[GGA-PBEsol] rock-salt ScS in Fm3̄m, Se substituting for S (Se_S), 3.7% Se: density of states within about 0.4 eV of the Fermi level = 0.516 states/eV per atom
[HSE06 hybrid DFT] ZrPdAg(112̄0) surface in P6₃/mmc, 9.4 Å film (remark: doubtful: it includes the strain energy of another functional's geometry): surface energy = 1.44 J/m²
[r2SCAN meta-GGA] Ti₄AuAg in P4/mmm, neutral Ag-on-Ti antisite defect (Ag_Ti) (next to 4 Ag and 8 Ti), 24-atom cell, from the pure elements: formation energy = 0.95 eV
[DFT-LDA] MnFe2 in Fmmm, (001) surface, 6.0 Å film: density of states within about 0.2 eV of the Fermi level = 1.496 states/eV per atom, spin polarisation near the Fermi level = 17.50 %, largest spin moment on one atom = 2.115 μB